DFT results

In2AlGaAs2P2 (Pmm2), 2 + 2 superlattice by DFT (PBEsol) -> calculated density 4.656 g/cm3, mean distance to the closest neighbouring atom 2.450 Å, a 4.062 Å, cell parameter along the b axis 4.089 Å, cell parameter along the c axis 23.11 Å, average distance from Al to its 4 nearest neighbors 2.428 Å
MnFeCo (I4mm) by DFT (PBEsol) -> V/N 10.9 Å³ per atom
NbTi5 (#8) by PET-OMAD-S (machine-learned potential) -> E_form 0.04 eV atom⁻¹
SnS2, two-dimensional crystal, parallel-stacked bilayer, S on top of S by r2SCAN meta-GGA -> electron affinity (EA) 5.25 eV
Ti4AlInN2 (P-3m1), 2 + 2 superlattice by r2SCAN meta-GGA -> E_form -1.26 eV atom⁻¹
CdCl2, two-dimensional crystal, parallel-stacked bilayer, Cl on top of Cl by PET-OMat-S+D3(BJ) (machine-learned potential) -> bilayer E_bind per unit area 0.117 J/m²
WS2, two-dimensional crystal, parallel-stacked bilayer, S on top of S by SCAN -> valence band maximum below the vacuum level 5.76 eV
InAlO3 (Cm) by r2SCAN meta-GGA (remark: doubtful: it includes the strain energy of another functional's geometry) -> E_form -2.46 eV atom⁻¹
NiPdFe2 (#123) by DFT (PBEsol) -> E_form -0.03 eV atom⁻¹
Nb2Ti2ZrHfN6 (#156), superlattice period 1 + 1 by PET-OMAD-S (machine-learned potential) -> elastic constant C44 191.9 GPa, Poisson's ratio (Voigt–Reuss–Hill average) 0.282, polycrystalline longitudinal elastic wave velocity vl 7.363 km/s, polycrystalline shear wave velocity 4.059 km/s, elastic-constant Debye temperature TD 615.6 K
TaS2, two-dimensional crystal by DFT-LDA (remark: doubtful: it includes the strain energy of another functional's geometry) -> E_form -1.18 eV atom⁻¹
YGe2 (#191) by DFT (PBE) (remark: doubtful: it includes the strain energy of another functional's geometry) -> E_form -0.50 eV atom⁻¹